Simulation summary

La4RhAg3 (No. 25), -0.75% (100) biaxial strain by r2SCAN meta-GGA => first-shell La bond distance (max.) 3.400 Å, strain perpendicular to the (100) plane 1.003 %